Computed values

Task: estimate the DFT-PBEsol result for B_O (site 2 of 3) in WAlO4 [C2/m, monoclinic] (substituted fraction x = 1/24).
Answer: net spin magnetisation per cell 1 μ_B and maximum site-projected spin moment 0.206 μ_B

Task: estimate the DFT-PBEsol result for Cl_Te (site 2 of 6) in Be3CdZn2Te6 [P3m1, trigonal] (substituted fraction x = 1/24) (remark: doubtful: the moment doesn't fit the electron count, so bands are partly filled on this k-mesh).
Answer: net spin magnetisation per cell 0.556 μ_B and maximum site-projected spin moment 0.046 μ_B

Task: estimate the DFT (LDA) result for V_K (q = 0) in potassium astatide [Fm-3m, cubic] (32 atoms per supercell) (remark: doubtful).
Answer: net spin magnetisation per cell 0.002 μ_B and maximum site-projected spin moment 0.000 μ_B

Q: What does DFT-r2SCAN give for In_Si in zinc metasilicate ilmenite (substituted fraction x = 1/8)?
A: The net spin magnetisation per cell is 1 μ_B and the maximum site-projected spin moment is 0.101 μ_B.

Q: What does DFT-PBEsol give for Zn_Co (next to 2 Co and 10 Cu) in Co2PtCu5 [Cmmm, orthorhombic] (substituted fraction x = 1/8) (remark: doubtful)?
A: The net spin magnetisation per cell is 11.61 μ_B.

Task: estimate the WC result for Mn substituting for Ta in M-type LuTaO4 [C2/c] (1 in 4).
Answer: net spin magnetisation per cell 2 μ_B and maximum site-projected spin moment 1.686 μ_B

Task: estimate the mTASK result for Ir_Zn in wurtzite-stannite copper zinc germanium sulfide (substituted fraction x = 1/4).
Answer: net spin magnetisation per cell 1 μ_B and maximum site-projected spin moment 0.635 μ_B

Q: What does DFT (LDA) give for a neutral Sr vacancy in LiSr2AgO4 [P4/mmm] (32-atom cell) (remark: doubtful: the moment doesn't fit the electron count, so bands are partly filled on this k-mesh)?
A: The net spin magnetisation per cell is 1.765 μ_B and the maximum site-projected spin moment is 0.076 μ_B.

Q: What does DFT-r2SCAN give for V_Ru (q = 0) in RuCo3 [P-6m2, hexagonal] (36 atoms per supercell) (remark: doubtful)?
A: The net spin magnetisation per cell is 48.23 μ_B.

Q: What does r2SCAN+D3(BJ) give for Ga_Se in AgSe2NbO7 [Cmcm, orthorhombic] (substituted fraction x = 1/8)?
A: The net spin magnetisation per cell is 1 μ_B and the maximum site-projected spin moment is 0.311 μ_B.

Task: estimate the DFT-r2SCAN result for Cu substituting for Pt (site 4 of 4) in Ti4Pt4Ge3Si [R3m] (1 in 12) (remark: doubtful).
Answer: net spin magnetisation per cell 1 μ_B and maximum site-projected spin moment 0.165 μ_B

Q: What does BEEF-vdW give for Zr_Nb in fergusonite gadolinium niobate (substituted fraction x = 1/4)?
A: The net spin magnetisation per cell is 27 μ_B and the maximum site-projected spin moment is 6.753 μ_B.